Calculated properties

Calculations on the elementary step ZrBr₄(ads) + AlI₃(ads) → AlBrI₃(ads) + ZrBr₃(ads) on Al-terminated D0_23 ZrAl₃(110) with rev-vdW-DF2 (remark: further bonds break past the saddle) yield a Zr-Br distance in the transition state (breaking bond) of 4.71 Å, a Br-Al distance in the transition state (forming bond) of 2.87 Å, a magnitude of the transition state's imaginary frequency (rigid slab) of 51 cm-1, a net Bader charge on the adsorbate in the transition state of -2.42 e and a zero-point correction to the forward barrier of -0.02 eV.